crystal; symmetry; method; result
IrK₂Cs₂O₆; C2/m, no. 12; r2SCAN; "hull distance 82 meV per atom; cohesive energy 3.69 eV/atom; crystal density 4.67 g cm⁻³; SOC-corrected formation energy -1.226 eV/atom"
HgBeZr; Cmcm, no. 63; r2SCAN; N(EF) including spin-orbit coupling 0.38 per eV per atom
Bi₃YBa₄O₁₂; Im3̄m, no. 229; r2SCAN; "Bi–O nearest-neighbor distance 2.13 Å; Y–O nearest-neighbor distance 2.21 Å; Ba–O nearest-neighbor distance 3.07 Å"
Li3Mg2UO6; C2/m; r²SCAN+U; "valence band effective density of states Nv at 300 K 2e+21 cm⁻³; ΔE to next VB (same spin) 1.31 eV; separation of the valence-band edges of the two spin channels 1.27 eV"
SnTe₂Se; Cmcm, no. 63; r²SCAN+rVV10; "absorptive part of the interband relative permittivity at 0.5 eV 85; absorptive part of the interband relative permittivity at 0.75 eV 50; absorptive part of the interband relative permittivity at 1 eV 23; absorptive part of the interband relative permittivity at 1.25 eV 21; absorptive part of the interband relative permittivity at 1.5 eV 20; absorptive part of the interband relative permittivity at 2 eV 19"
CsO₃; P2₁/c, no. 14; r2SCAN; "G 7.0 GPa; elastic modulus 18.4 GPa; Poisson's ratio σ 0.31; crystal density 3.67 g cm⁻³; bulk modulus 15.1 GPa; A^U 0.54"
In₄AgMg₂Ca; R3̄m, no. 166; r2SCAN; "hyperbolic spectral bandwidth Δ(ħω) 0.00 eV; mean imaginary part of the interband dielectric function from 800 to 2500 nm 68"
C₉H₁₇B₉FeO₂; P1̄, no. 2; r²SCAN+rVV10; "EFG Vzz (Fe) 9.59 ×10²¹ V/m²; ηQ(Fe) 0.34"
Zn₂PdMg; I4/mmm, no. 139; r2SCAN; "absolute value of the nuclear quadrupole coupling constant of palladium 77.8 MHz; highest-frequency Pd NQR line 23.3 MHz; EFG Vzz (Zn) -3.16 ×10²¹ V/m²; ηQ(Zn) 0.00; absolute value of the nuclear quadrupole coupling constant of zinc 9.31 MHz; highest-frequency Zn NQR line 2.79 MHz"
Sn₄AlMg₃Sr₂; P4̄m2, no. 115; r2SCAN; "absolute value of the nuclear quadrupole coupling constant of aluminum 2.65 MHz; highest-frequency Al NQR line 0.796 MHz"
BaSF₆; C2, no. 5; r²SCAN + SOC; "spin-splitting energy ΔE (VB) 16 meV; spin splitting of the conduction band 0.00 meV"
Al₄Ag₅; C2/m, no. 12; r2SCAN; "⟨V_Bader⟩(Ag) 19.6 Å^3; ⟨V_Bader⟩(Al) 12.4 Å^3"